Computed values

r²SCAN+D3(BJ) predicts that Zr₂O₂TeS in Cm has an average distance from Te to its 16 nearest neighbors of 3.281 Å and an average distance from S to its 16 nearest neighbors of 3.246 Å.

r²SCAN+D3(BJ) predicts that Zr₄O₄Te₃S in Cm has an average distance from Te to its 16 nearest neighbors of 3.320 Å and an average distance from S to its 16 nearest neighbors of 3.252 Å.